Simulation summary

When the Sn_{In} defect in hexagonal Mg4Pt2InAl (P-6m2) (1 in every 4 substituted) is calculated with GGA-PBEsol (remark: doubtful), the density of states within about 0.4 eV of the Fermi level is 0.266 states/eV per atom.